Calculated properties

ordered CdSn0.5Si0.5As2 (I-42m, tetragonal) by HSE -> calculated Eg (direct) 0.15 eV, calculated band gap with SOC 0.00 eV
kieserite-type NiSeO4·H2O by HSE -> maximum absolute local magnetic moment on Ni (atomic-sphere integration) 1.73 μB
HgInF (P4/nmm, tetragonal) by r²SCAN -> calculated energy gap 0.00 eV
Ba3CuSb2O9 (Cmc2_1, orthorhombic) by r²SCAN -> net spin moment 0.00 Bohr magnetons per atom
Nb3Mn2Ga3 (Immm, orthorhombic) by r²SCAN -> formation energy -0.23 eV/atom
NaYbP2O7 (P2_1/c, monoclinic) by r²SCAN -> VBM offset between the two spin channels 0.37 eV, energy of the other spin channel's band edge above the conduction band minimum 4.77 eV
Sr2TaO4 (I4/mmm, tetragonal) by HSE -> calculated energy gap 0.00 eV
Ti3Al5 (Pmmm) by r²SCAN -> average partial charge on titanium by Bader partitioning 0.81 e, average partial charge on aluminum by Bader partitioning -0.49 e